Simulation summary

According to transition-state theory on RPBE//r2SCAN+rVV10, the reaction O-SiH(NMe2)2* + O3 → O-Si(NMe2)2(OOOH)* (oxidant's insertion; following O-H* + SiH(NMe2)3 → O-SiH(NMe2)2* + HNMe2; the grafted Si is bonded to one O of the surface) on α-cristobalite SiO2(101) with 4.9 single silanols per nm² (1.63 nm² cell) (remark: not checked against measurements; one determinant describes ozone poorly) has a log10(rate/s⁻¹) per free site from the gas at 1 Torr, 100 °C of 0.6, a log10(rate/s⁻¹) per free site from the gas at 1 Torr, 200 °C of 1.1, a log10(rate/s⁻¹) per free site from the gas at 1 Torr, 300 °C of 1.4 and a log10(rate/s⁻¹) per free site from the gas at 1 Torr, 400 °C of 1.7. According to transition-state theory on r2SCAN+rVV10, the reaction SiH4(g) + H* → SiH3* + H2(g) (exchange with a surface group; the molecule's Si atom gives one of its own H atoms to the leaving group, and takes the surface's) at a surface Si atom on hydrogen-passivated silicon (110) surface (1.25 nm² surface cell) (remark: not checked against measurements) has a log10(rate/s⁻¹) per free site from the gas at 1 Torr, 400 °C of -11.0, a log10(rate/s⁻¹) per free site from the gas at 1 Torr, 600 °C of -7.0, a log10(rate/s⁻¹) per free site from the gas at 1 Torr, 800 °C of -4.5 and a log10(rate/s⁻¹) per free site from the gas at 1 Torr, 1000 °C of -2.8. According to transition-state theory on HSE06-D3(BJ)//r2SCAN+rVV10, the reaction SiH3CH3(g) → SiH2CH3* + H* (dissociative adsorption; SiH2CH3 goes to the Si atom and H to the Ge atom) at the two atoms of one dimer (bare Si and bare Ge) on clean (2×1)-reconstructed Si0.5Ge0.5(001) under −2.0% epitaxial strain, matched to Si (2.36 nm² surface cell) (remark: r2SCAN+rVV10 missed its lab check on barriers; one random arrangement of the alloy) has a log10(rate/s⁻¹) per free site from the gas at 1 Torr, 400 °C of 1.9, a log10(rate/s⁻¹) per free site from the gas at 1 Torr, 600 °C of 2.0, a log10(rate/s⁻¹) per free site from the gas at 1 Torr, 800 °C of 2.1, a log10(rate/s⁻¹) per free site from the gas at 1 Torr, 1000 °C of 2.1, a base-10 logarithm of the rate constant (s⁻¹) at 400 °C, with the adsorbed state as the initial state of 8.0 and a base-10 logarithm of the rate constant (s⁻¹) at 600 °C, with the adsorbed state as the initial state of 8.9. According to transition-state theory on r2SCAN+rVV10, the reaction O-AlMe(OiPr)* + H2O → O-Al(OH)(OiPr)* + CH4 (co-reactant's ligand exchange; following O-H* + AlMe2(OiPr) → O-AlMe(OiPr)* + CH4; the grafted Al is bonded to two O of the surface) on amorphous InGaZnO4 surface with an OH density of 6.9 nm⁻² (1.16 nm² surface cell) (remark: this method missed its lab check on barriers; one patch of a glass that a learned potential made) has a log10(rate/s⁻¹) per free site from the gas at 1 Torr, 200 °C of -1.7, a log10(rate/s⁻¹) per free site from the gas at 1 Torr, 300 °C of -1.1, a log10(rate/s⁻¹) per free site from the gas at 1 Torr, 400 °C of -0.6, a base-10 logarithm of the rate constant (s⁻¹) at 100 °C, with the adsorbed state as the initial state of -3.6, a base-10 logarithm of the rate constant (s⁻¹) at 200 °C, with the adsorbed state as the initial state of -0.2 and a base-10 logarithm of the rate constant (s⁻¹) at 300 °C, with the adsorbed state as the initial state of 2.0.